DFT results

Crystal  Functional  Remark  Log10 of an upper bound on the high-pressure rate constant in s⁻¹ (200 °C)  Log10 of an upper bound on the high-pressure rate constant in s⁻¹ (300 °C)  Log10 of an upper bound on the high-pressure rate constant in s⁻¹ (400 °C)
gas-phase reaction Zr(SiMe3)(NMe2)3 → Zr(NMe2)3 + SiMe3  a collision-limit estimate on ωB97M(2)//PBE0-D3(BJ)  not checked against measurements  -9.9  -4.7  -1.1